Calculated properties

| Formula | Space group | Method | Formation energy from the elements [eV per atom] |
|---|---|---|---|
| MgGeN2 | R-3m | PBE+D3(BJ) | -0.62 |
| cubic VW₃ | Fm-3m, no. 225 | PBEsol | -0.09 |